Computed values

free-standing (110) slab of tetragonal (P42/nmc) ZrO<sub>2</sub> with 6 cation layers, hkl in the 3.6 × 3.6 × 5.2 Å cell setting, 1 HCl/26 Å² adsorbed on each face by one-shot HSE06 on r2SCAN+rVV10 orbitals and geometries (remark: not checked against measurements; it may have no barrier to the lower form; only metastable) => surface formation energy (mean of both faces, relative to the crystal and free HCl at 0 K) 0.81 J/m², ΔE vs. bulk m-phase (P21/c) and free HCl at 0 K 319.7 meV per cation
free-standing (112) slab of tetragonal (P42/nmc) HfO<sub>2</sub> with 8 cation layers, hkl in the 3.6 × 3.6 × 5.2 Å cell setting, 3 HCl/36 Å² adsorbed on each face by r2SCAN on r2SCAN+rVV10 geometries (remark: not checked against measurements; it may have no barrier to the lower form; only metastable) => surface formation energy (mean of both faces, relative to the crystal and free HCl at 0 K) -0.27 J/m², ΔE vs. bulk m-phase (P21/c) and free HCl at 0 K 72.0 meV per cation